Formula & Space group & Functional & Result \\
\hline
CdGaPS & R3m, #160 & r2SCAN meta-GGA & effective mass of electrons in the (001) plane 0.13 m_0; m_e* along c 0.15 m_0 \\
C8H8O6Zn & C2/c, #15 & r2SCAN+rVV10 & effective mass of electrons along the crystallographic b axis 2.1 m_0; effective electron mass in the a direction 5.4 m_0 \\
C10H10N2S6Zn & C2/c, #15 & r2SCAN+rVV10 & effective mass of electrons along the crystallographic b axis 1.6 m_0; m_e* at 18° from the ab-plane normal 2.3 m_0; m_e* at 18° from a 3.0 m_0 \\
Na2CaRuO4 & Imma, #74 & r2SCAN meta-GGA & m_e* along c 4.6 m_0; effective mass of electrons along the crystallographic b axis 6.1 m_0; effective electron mass in the a direction 6.7 m_0 \\
NiCN2 & P63/mmc, #194 & r2SCAN meta-GGA & effective mass of electrons in the (001) plane 3.4 m_0; m_e* along c 0.72 m_0 \\
Li6AsS5At & P1 & r2SCAN meta-GGA & effective electron mass at 22° to the a* axis 0.35 m_0; electron mass transverse to that direction 0.37 m_0 \\
Rb3NaAg2As2 & Pm, #6 & r2SCAN+rVV10 & effective mass of electrons along the crystallographic b axis 0.21 m_0; m_e* at 11° from the ab-plane normal 0.42 m_0; m_e* at 11° from a 0.47 m_0 \\
NaEuCu2F8 & I422, #97 & r2SCAN meta-GGA & effective mass of electrons in the (001) plane 33 m_0 \\
LiOsO3 & R-3c & r2SCAN meta-GGA & effective mass of electrons in the (001) plane 0.59 m_0; m_e* along c 0.50 m_0 \\
SrPb2MnBr8 & P2/m & r2SCAN+U+rVV10 & m_e* at 6° from the ab-plane normal 0.85 m_0; effective mass of electrons along the crystallographic b axis 1.4 m_0; m_e* at 6° from a 1.8 m_0 \\
CaAl2GeO6 & R-3 & r2SCAN meta-GGA & effective mass of electrons in the (001) plane 0.45 m_0; m_e* along c 0.52 m_0 \\
Ba2SbAt & R-3m & r2SCAN+rVV10 & effective mass of electrons in the (001) plane 0.41 m_0; m_e* along c 0.42 m_0 \\